{"compound": "cubic NaAg3F4", "space_group": "Pm-3m", "method": "PET-MAD-S 1.6 (machine-learned potential)", "shear modulus (Hill average) [GPa]": 6.77, "Young's modulus (Hill average) [GPa]": 19.65, "highest zone-centre vibration of the computed cell [cm⁻¹]": 247.2, "energy of mixing from AgF and NaF in the Fm-3m structure [meV/atom]": 27.23, "Poisson's ratio (Hill average)": 0.451}